We ran G₀W₀@HSE06 on wurtzite AgI (structure from r2SCAN with the rVV10 vdW correction) and found that its computed E_g (direct) is 3.41 eV. Measurements on it find a band gap of 2.8 eV (wurtzite, 300 K).